Computed values

amorphous InGaZnO4 of low density (4.75 g/cm³), Zn atom (bonded to 4 O; 3.54 Å from the defect) at interstitial H (charge -1; as a hydroxyl; nearest metals Zn at 2.4 Å, In at 2.6 Å, In at 2.6 Å, In at 2.9 Å and Zn at 3.2 Å) by HSE06 on r2SCAN geometries (remark: such values missed their lab check; a learned potential made the glass; it may ionize in a larger cell; metals trap two of the electrons, and in HSE06 such forms are almost never as stable as charge +1) -> quadrupole coupling C_Q of ⁶⁷Zn -22.2 MHz